Within transition-state theory on rev-vdW-DF2//r²SCAN+rVV10, the reaction O-BH2* + NH3 → O-BH(NH2)* + H2 (co-reactant's ligand exchange; following O-H* + BH3 → O-BH2* + H2; the grafted B is bonded to one O of the surface) on hydroxylated α-cristobalite SiO2(101) (single silanols, 4.9 OH/nm²) (lateral cell size 1.63 nm²) (remark: r2SCAN+rVV10 missed its lab check on barriers) is found to have a log10 reaction rate (s⁻¹ per free site, from the gas, 1 Torr, 300 °C) of 2.9, a log10 reaction rate (s⁻¹ per free site, from the gas, 1 Torr, 400 °C) of 2.5, a log_10 k(100 °C) for barrier crossing by the adsorbed reactant (k in s⁻¹) of 0.9, a log_10 k(200 °C) for barrier crossing by the adsorbed reactant (k in s⁻¹) of 3.3, a log_10 k(300 °C) for barrier crossing by the adsorbed reactant (k in s⁻¹) of 4.8 and a log_10 k(400 °C) for barrier crossing by the adsorbed reactant (k in s⁻¹) of 5.9.

Within transition-state theory on rev-vdW-DF2//r²SCAN+rVV10, the etch step (*Ge)2Ge(OH)2 + H2O(g) → (*Ge)Ge(OH)3 + *GeH (H2O breaking the Ge-Ge back bond; once the site has reacted with 1 H2O) on (111)-oriented germanium in which every top surface atom carries one H atom (1.25 nm² slab model) (remark: r2SCAN+rVV10 missed its lab check on barriers) is found to have a log10 reaction rate (s⁻¹ per free site, from gas, 1 Torr, 25 °C) of -14.7, a log10 reaction rate (s⁻¹ per free site, from gas, 1 Torr, 250 °C) of -7.5, a log10 reaction rate (s⁻¹ per free site, from gas, 1 Torr, 600 °C) of -3.6, a log10 of the forward rate constant (s⁻¹) at 25 °C, starting from the adsorbed reactant of -11.0, a log10 of the forward rate constant (s⁻¹) at 250 °C, starting from the adsorbed reactant of -1.0 and a log10 of the forward rate constant (s⁻¹) at 600 °C, starting from the adsorbed reactant of 4.4.